Computed values

bare Ni(111) substrate, ordered monolayer of the sulfonic acid C8H18O3S (R-SO3H → RSO3* + ½ H2, R = octyl), coverage 3.21 molecules nm⁻², 1 per surface cell
functional: rev-vdW-DF2
remark: not checked against measurements; uncertain by about 0.2 μB
change in the ferromagnetic slab's spin moment on coating: 0.2 μB per molecule